Li2MnFeV2O8 in C2/m / HSEsol / net magnetic moment μ: 0.64 Bohr magnetons per atom
(100) Pt$_3$Ni$_4$ surface in C2/m, thickness t = 5.3 Å / DFT (r2SCAN) / net magnetic moment μ: 0.69 Bohr magnetons per atom
CeB$_6$ in Pm$\bar{3}$m / WC / net magnetic moment μ: 0.19 Bohr magnetons per atom
VSnS$_2$Se$_2$ in Pm, nanosheet, 1 layer thick / PBE+D3(BJ) / net magnetic moment μ: 0.14 Bohr magnetons per atom
VSe, (11$\bar{2}$0) slab, with a thickness of about 7 Å / DFT (r2SCAN) (remark: not the ground state) / net magnetic moment μ: 1.36 Bohr magnetons per atom
(001) Co$_3$Cu$_2$ surface in C2/m, thickness t = 7.9 Å / DFT-PBE / net magnetic moment μ: 0.99 Bohr magnetons per atom
Mg2Fe2Cl2I5Br, sheet / DFT-PBE / net magnetic moment μ: 0.67 Bohr magnetons per atom
BeFeNi2 in P4/mmm, (110) surface, 5.4 Å film / DFT-PBE / net magnetic moment μ: 0.90 Bohr magnetons per atom
L21 Ni$_2$MnIn / RPBE / net magnetic moment μ: 1.07 Bohr magnetons per atom; vs lab value: saturation moment per atom = 1.11 μB (L2_1)
CaMgNi$_4$O$_8$ in I$\bar{4}$ / r2SCAN0 / net magnetic moment μ: 0.29 Bohr magnetons per atom
alpha-MoCl$_3$, nanosheet, layer count 2 / DFT-PBEsol / net magnetic moment μ: 0.25 Bohr magnetons per atom
(010) orthorhombic CoTe$_2$ surface, thickness t = 9.4 Å / DFT-PBEsol (remark: doubtful) / net magnetic moment μ: 0.02 Bohr magnetons per atom